DFT results

At the DFT (LDA) level, trigonal ScInGaN3 (P3m1, no. 156) shows an electron band mass of 0.35 mₑ. At the DFT-r2SCAN level, trigonal GaAl5N6 (P31m, no. 157) shows an electron band mass of 0.30 mₑ. According to MGGAC, cubic CaMg3Se4 (Pm-3m, no. 221) has an electron band mass of 0.31 mₑ. According to rVV10, rhombohedral Sr2HgI4 (R-3m, no. 166) (remark: doubtful) has an electron band mass of 0.80 mₑ. At the DFT-r2SCAN level, Cs4Zn4AsP3 (Imm2) (remark: doubtful) shows an electron band mass of 0.37 mₑ.